Calculated properties

At the transition-state theory on r2SCAN+rVV10 (no better than guessing on published processes) level, the initial uptake of HfCl4 after the inhibitor p-toluidine (100 Pa; a layer with a one-molecule gap in each cell wherever it stays) on bare W(110) surface versus an amorphous Si$_{3}$N$_{4}$ surface with 4.3 NH$_{2}$ per nm² and 4.3 NH per nm² (precursor at 10 Pa) (remark: this method missed its lab check on sticking probabilities; first steps on ideal surfaces, not a film's selectivity; one patch of a glass that a learned potential made; the slab has a lower form; this approach missed its lab check on selectivity; uptake on Si3N4 may be too high; uptake on W(110) may be too high) shows a log10 of the ratio of the uptake rate on W(110) to that on Si$_{3}$N$_{4}$ at 150 °C of 0.0, a log10 of the ratio of the uptake rate on W(110) to that on Si$_{3}$N$_{4}$ at 250 °C of 0.0 and a log10 of the ratio of the uptake rate on W(110) to that on Si$_{3}$N$_{4}$ at 350 °C of 0.0.